Calculated properties

[optB88-vdW//rev-vdW-DF2] CHCHC(O)CHC* + O* -> CCHC(O)CHC* + OH* on Ru (0001) (remark: the same calculation in rev-vdW-DF2 missed its lab check): Ea relative to separately adsorbed reactants = 1.53 eV